At the MACE-MPA-0 (machine-learned potential) level, tetragonal NbHfSc₂Ge₂ (space group P-4m2) shows a volume per atom of 20 Å^3/atom.
At the PBEsol level, ZnSiN2 (space group R-3m) (at 2 GPa) shows a volume per atom of 8 Å^3/atom.
At the SCAN level, zinc-blende MgSe (-2.25% biaxial strain in the (110) plane) shows a volume per atom of 26 Å^3/atom.
At the BEEF-vdW level, hexagonal Ga₃Fe₂Ti₃ (space group P-62m) shows a volume per atom of 15 Å^3/atom.